First-principles data

Q: What does LAK on r2SCAN geometries give for 3C-SiC (F-43m) with P on 3.7% of the Si sites (1.8×10²¹ cm⁻³) (periodic array of neutral dopants, at the undoped r2SCAN lattice, no spin-orbit coupling) (remark: not checked against measurements)?
A: The n/N<sub>D</sub> is 1.

Q: What does HSE06 on r2SCAN geometries give for Si (Fd-3m) with Te on 1.56% of the Si sites (7.7×10²⁰ cm⁻³) (periodic array of neutral dopants, at the undoped r2SCAN lattice, no spin-orbit coupling) (remark: not checked against measurements)?
A: The n/N<sub>D</sub> is 2 and the calculated forbidden energy gap of the dopant-free host is 1.142 eV.

Q: What does LAK on r2SCAN geometries give for the F-43m InAs host with sulfur incorporated at 3.7% of the arsenic lattice positions (6.6×10²⁰ cm⁻³) (periodic doping, neutral charge state, lattice vectors held at pristine r2SCAN+rVV10 values, SOC off) (remark: not checked against measurements)?
A: The n/N<sub>D</sub> is 1.

Q: What does r2SCAN give for Si-doped β-Ga<sub>2</sub>O<sub>3</sub> (C2/m, 4.17% of Ga sites substituted, 1.6×10²¹ cm⁻³) (periodic neutral impurity centers of C<sub>1h</sub> symmetry, 4 O in the first coordination shell, pristine r2SCAN lattice vectors, non-SOC calculation) (remark: not checked against measurements)?
A: The n/N<sub>D</sub> is 1.

Q: What does r2SCAN give for SiGe (F-43m) with 6.25% of the Si atoms replaced by Bi (1.5×10²¹ cm⁻³) (ordered alloy supercell, periodic charge-neutral doping, pristine r2SCAN lattice constants, SOC not included) (remark: not checked against measurements)?
A: The n/N<sub>D</sub> is 1.

Task: estimate the TASK on r2SCAN geometries result for ZnO (hexagonal, P63mc) with 2.78% Mo occupancy on the Zn site (1.2×10²¹ cm⁻³) (periodically repeated neutral impurity with 3m point symmetry, at the pure host's r2SCAN lattice constants, SOC not included) (remark: not checked against measurements; one dopant per cell can't show mixed charge states; dopant states pin the Fermi level, so the carrier count is an estimate).
Answer: n/N<sub>D</sub> 1.71

Q: What does r2SCAN give for ZnO (P63mc) with F on 1.39% of the O sites (5.9×10²⁰ cm⁻³) (periodic array of neutral dopants, at the undoped r2SCAN lattice, no spin-orbit coupling) (remark: not checked against measurements)?
A: The n/N<sub>D</sub> is 1.

Q: What does HSE06 on r2SCAN geometries give for InP (F-43m) with 6.25% of the In atoms replaced by Sn (1.2×10²¹ cm⁻³) (periodic doping, neutral charge state, lattice vectors held at pristine r2SCAN+rVV10 values, SOC off) (remark: not checked against measurements; one dopant per cell can't show mixed charge states)?
A: The n/N<sub>D</sub> is 1.

Q: What does TASK on r2SCAN geometries give for ZnO (space group P63mc) with 1.39% Zr occupancy of the Zn sites (5.9×10²⁰ Zr atoms per cm³) (neutral dopants arranged periodically, fixed undoped r2SCAN cell, without spin-orbit interaction) (remark: not checked against measurements)?
A: The n/N<sub>D</sub> is 2.

Task: estimate the r2SCAN result for Te-doped 3C-SiC (F-43m) with 6.25% of the C sites substituted (3.0×10²¹ cm⁻³) (neutral dopants arranged periodically, fixed undoped r2SCAN cell, without spin-orbit interaction) (remark: not checked against measurements).
Answer: n/N<sub>D</sub> 2

Task: estimate the TASK on r2SCAN geometries result for ZnO (space group P63mc) with 2.08% Ge occupancy of the Zn sites (8.8×10²⁰ Ge atoms per cm³) (neutral dopants arranged periodically, fixed undoped r2SCAN cell, without spin-orbit interaction) (remark: not checked against measurements).
Answer: n/N<sub>D</sub> 2

Task: estimate the TASK on r2SCAN geometries result for tetragonal SnO<sub>2</sub> (P42/mnm) doped with 5.7×10²⁰ cm⁻³ W (2.08% of the Sn sites) (neutral dopants arranged periodically, fixed undoped r2SCAN cell, without spin-orbit interaction) (remark: not checked against measurements; one dopant per cell can't show mixed charge states; dopant states pin the Fermi level, so the carrier count is an estimate).
Answer: n/N<sub>D</sub> 0.79